- Zr₄C₃O (Pm3̄m): PBEsol (remark: doubtful: the cell and its end members may not have kept one structure) ZrC–ZrO mixing energy (Fm3̄m endmembers as reference) -116.5 meV/atom
- Zr₄CO₃ (Pm3̄m): MS2 (remark: doubtful: the cell and its end members may not have kept one structure) ZrC–ZrO mixing energy (Fm3̄m endmembers as reference) -88.25 meV/atom